{"formula": "monoclinic Hf6Ta2C5N3", "sg": "Pm, #6", "case": "neutral vacant nitrogen site (VN) (site 2 of 3), 32-atom cell", "xc": "r2SCAN", "DOS within ~0.4 eV of E_F [states/eV per atom]": 0.263}